r²SCAN+rVV10 predicts that polar orthorhombic (Pca21) Hf0.5Zr0.5O2 with Sr on 3.12% of the cation sites and compensating vacancies on 1.56% of the O sites ((001)-oriented film at -2% epitaxial strain, biaxial, one Zr16Hf15SrO63 special quasirandom structure, uniform switching through the Pbcm phase, oxygen ions passing through the cation planes) (remark: not checked against measurements) has a polarization switching barrier of 129.4 meV per formula unit, an energy difference between the reversed and initial states at fixed dopant positions of 0.7 meV per formula unit and a c-axis spontaneous polarization, half the polarization change on switching of 63.6 μC/cm2.

r2SCAN predicts that wurtzite GaN co-doped with Li (2.08% of cation sites) and Hf (4.17% of cation sites) (σ = 0, Ga45Hf2LiN48 SQS (one configuration), homogeneous P reversal, wurtzite → h-BN-like → inverted wurtzite) (remark: not checked against measurements) has a polarization switching barrier of 420.3 meV per formula unit, an energy difference between the reversed and initial states at fixed dopant positions of -1.1 meV per formula unit and a c-axis spontaneous polarization, half the polarization change on switching of 131.1 μC/cm2.

r2SCAN predicts that wurtzite Al0.75Sc0.25N with Hf on 6.25% of the cation sites and compensating vacancies on 2.08% of the cation sites ((0001) film at -2% biaxial strain, one quasi-random Al32Sc12Hf3N48 cell, uniform polarization reversal through the layered hexagonal structure) (remark: not checked against measurements) has a polarization switching barrier of 327.1 meV per formula unit, an energy difference between the reversed and initial states at fixed dopant positions of 9.0 meV per formula unit and a c-axis spontaneous polarization, half the polarization change on switching of 115.6 μC/cm2.

r²SCAN+rVV10 predicts that wurtzite ZnO doped with 8.33% Ca on the cation sites ((0001) film with ε_xx = ε_yy = +3% in the film plane, one Zn44Ca4O48 SQS supercell, all dipoles reversed together via the layered hexagonal structure) (remark: not checked against measurements) has a polarization switching barrier of 92.0 meV per formula unit, an energy difference between the reversed and initial states at fixed dopant positions of 0.1 meV per formula unit and a c-axis spontaneous polarization, half the polarization change on switching of 66.2 μC/cm2.

r²SCAN+rVV10 predicts that wurtzite AlN with Zn on 8.33% of the cation sites and Hf on 8.33% of the cation sites ((0001) film at +1% biaxial strain, one quasi-random Al40Zn4Hf4N48 cell, uniform polarization reversal through the layered hexagonal structure) (remark: not checked against measurements) has a polarization switching barrier of 291.4 meV per formula unit, an energy difference between the reversed and initial states at fixed dopant positions of 0.8 meV per formula unit and a c-axis spontaneous polarization, half the polarization change on switching of 120.4 μC/cm2.

PBEsol predicts that ZrO2 in space group Pca2₁ (No. 29) ((101)-oriented film under 0% epitaxial (biaxial) strain, coherent switching by the shift-across (SA) path through Pbcm) (remark: not checked against measurements) has a polarization switching barrier of 140.6 meV per formula unit and a c-axis spontaneous polarization, half the polarization change on switching of 66.2 μC/cm2.

PBEsol predicts that HfO2 in the polar orthorhombic Pca2₁ phase with La on 12.5% of the cation sublattice, layered by filling adjacent cation planes ⊥ b in turn, and charge-compensating vacancies on 3.12% of O sites (shift-across path via Pbcm (O crosses the cation planes), homogeneous reversal, Hf28La4O62 cell, zero stress) (remark: not checked against measurements; includes an atom's hop to another site) has a polarization switching barrier of 134.6 meV per formula unit, an energy difference between the reversed and initial states at fixed dopant positions of 14.3 meV per formula unit and a c-axis spontaneous polarization, half the polarization change on switching of 65.5 μC/cm2.

r2SCAN predicts that polar orthorhombic (Pca21) HfO2 with Sc on 12.5% of the cation sites and W on 6.25% of the cation sites (stress-free, one quasi-random Hf26Sc4W2O64 cell, lowest unconstrained path found for polarization reversal in 32 formula units) (remark: not checked against measurements) has a polarization switching barrier of 35.1 meV per formula unit.

r²SCAN+rVV10 gives wurtzite GaN with Sr on 25% of the cation sites and Zr on 25% of the cation sites (stress-free, one quasi-random Ga24Sr12Zr12N48 cell, lowest unconstrained path found for polarization reversal in 48 formula units) (remark: not checked against measurements) a polarization switching barrier of 26.8 meV per formula unit.

HSE06 on r²SCAN+rVV10 geometries gives cation-codoped polar orthorhombic ZrO2 containing La (6.25% of cation sites) and Mo (3.12% of cation sites) (zero stress, single Zr29La2MoO64 SQS cell, homogeneous polarization switching with polar and spacer layers interchanged) (remark: not checked against measurements) a polarization switching barrier of 24.7 meV per formula unit.

r2SCAN gives cation-codoped polar orthorhombic HfO2 containing Al (6.25% of cation sites) and Ta (6.25% of cation sites) (ε = -2% (biaxial), (001) film, Hf28Al2Ta2O64 SQS supercell, uniform P reversal, spacer and polar layers trading places) (remark: not checked against measurements) a polarization switching barrier of 86.5 meV per formula unit, an energy difference between the reversed and initial states at fixed dopant positions of 9.6 meV per formula unit and a c-axis spontaneous polarization, half the polarization change on switching of 54.8 μC/cm2.

PBEsol predicts that wurtzite AlN co-doped with In (12.5% of cation sites) and Gd (12.5% of cation sites) (σ = 0, Al36In6Gd6N48 SQS (one configuration), homogeneous P reversal, wurtzite → h-BN-like → inverted wurtzite) (remark: not checked against measurements) has a polarization switching barrier of 233.3 meV per formula unit, an energy difference between the reversed and initial states at fixed dopant positions of 1.3 meV per formula unit and a c-axis spontaneous polarization, half the polarization change on switching of 121.0 μC/cm2.

LDA predicts that wurtzite Al0.67Sc0.33N doped with 16.7% Y on the cation sites (film orientation (0001), +2% biaxial strain, single quasi-random Al24Sc16Y8N48 supercell, lowest unconstrained path located for switching 48 formula units) (remark: not checked against measurements) has a polarization switching barrier of 24.0 meV per formula unit.

LDA gives wurtzite AlN with Zn on 8.33% of the cation sites and Zr on 8.33% of the cation sites ((0001) film at -3% biaxial strain, one quasi-random Al40Zn4Zr4N48 cell, uniform polarization reversal through the layered hexagonal structure) (remark: not checked against measurements) a polarization switching barrier of 566.1 meV per formula unit, an energy difference between the reversed and initial states at fixed dopant positions of 4.9 meV per formula unit and a c-axis spontaneous polarization, half the polarization change on switching of 143.2 μC/cm2.

HSE06 on r²SCAN+rVV10 geometries predicts that wurtzite AlN co-doped with Zn (8.33% of cation sites) and Ti (8.33% of cation sites) ((0001) film with ε_xx = ε_yy = -1% in the film plane, one Al40Zn4Ti4N48 SQS supercell, all dipoles reversed together via the layered hexagonal structure) (remark: not checked against measurements) has a polarization switching barrier of 427.6 meV per formula unit.

LDA gives polar orthorhombic (Pca21) HfO2 with Mg on 3.12% of the cation sites and W on 3.12% of the cation sites (stress-free, one quasi-random Hf30MgWO64 cell, uniform polarization reversal through the tetragonal structure) (remark: not checked against measurements; the tetragonal structure is no minimum here, so the path may pass by others) a polarization switching barrier of 70.2 meV per formula unit, an energy difference between the reversed and initial states at fixed dopant positions of -0.7 meV per formula unit and a c-axis spontaneous polarization, half the polarization change on switching of 56.5 μC/cm2.

HSE06 on r²SCAN+rVV10 geometries gives polar orthorhombic (Pca21) Hf0.5Zr0.5O2 with La on 3.12% of the cation sites, Gd on 3.12% of the cation sites and compensating vacancies on 1.56% of the O sites (stress-free, one quasi-random Hf15Zr15LaGdO63 cell, uniform polarization reversal through the tetragonal structure) (remark: not checked against measurements) a polarization switching barrier of 50.3 meV per formula unit.

r2SCAN gives w-AlN with 6.25% Si and 2.08% compensating vacancies on the cation sublattice (film orientation (0001), +3% biaxial strain, single quasi-random Al44Si3N48 supercell, lowest unconstrained path located for switching 48 formula units) (remark: not checked against measurements) a polarization switching barrier of 59.0 meV per formula unit.

LDA gives polar orthorhombic HfO2 whose cation sites are 3.12% Al and 3.12% Y, with 1.56% of the O sites vacant to compensate (zero stress, single Hf30AlYO63 SQS, homogeneous polarization switching via the tetragonal phase) (remark: not checked against measurements; the tetragonal structure is distorted) a polarization switching barrier of 58.6 meV per formula unit, an energy difference between the reversed and initial states at fixed dopant positions of 6.7 meV per formula unit and a c-axis spontaneous polarization, half the polarization change on switching of 50.9 μC/cm2.

HSE06 on r²SCAN+rVV10 geometries gives wurtzite GaN co-doped with Ca (8.33% of cation sites) and Si (8.33% of cation sites) (film orientation (0001), -2% biaxial strain, single quasi-random Ga40Ca4Si4N48 supercell, lowest unconstrained path located for switching 48 formula units) (remark: not checked against measurements) a polarization switching barrier of 96.0 meV per formula unit.

r2SCAN gives polar orthorhombic (Pca21) ZrO2 with Sr on 3.12% of the cation sites and Mo on 3.12% of the cation sites (stress-free, one quasi-random Zr30SrMoO64 cell, uniform polarization reversal through the tetragonal structure) (remark: not checked against measurements) a polarization switching barrier of 22.7 meV per formula unit, an energy difference between the reversed and initial states at fixed dopant positions of -7.8 meV per formula unit and a c-axis spontaneous polarization, half the polarization change on switching of 48.3 μC/cm2.

r²SCAN+rVV10 gives polar orthorhombic (Pca21) ZrO2 with La on 6.25% of the cation sites and compensating vacancies on 1.56% of the O sites (ε = 0% (biaxial), (001) film, Zr30La2O63 SQS supercell, uniform P reversal along the tetragonal-mediated path) (remark: not checked against measurements) a polarization switching barrier of 44.3 meV per formula unit, an energy difference between the reversed and initial states at fixed dopant positions of 39.1 meV per formula unit and a c-axis spontaneous polarization, half the polarization change on switching of 44.3 μC/cm2.

HSE06 on r²SCAN+rVV10 geometries predicts that polar orthorhombic (Pca21) Hf0.5Zr0.5O2 with Be on 3.12% of the cation sites and compensating vacancies on 1.56% of the O sites (film orientation (001), -2% biaxial strain, single quasi-random Zr16Hf15BeO63 supercell, lowest unconstrained path located for switching 32 formula units) (remark: not checked against measurements) has a polarization switching barrier of 27.5 meV per formula unit.

PBEsol predicts that wurtzite GaN doped with 16.7% In on the cation sites ((0001) film with ε_xx = ε_yy = -3% in the film plane, one Ga40In8N48 SQS supercell, all dipoles reversed together via the layered hexagonal structure) (remark: not checked against measurements) has a polarization switching barrier of 627.8 meV per formula unit, an energy difference between the reversed and initial states at fixed dopant positions of 0.2 meV per formula unit and a c-axis spontaneous polarization, half the polarization change on switching of 141.6 μC/cm2.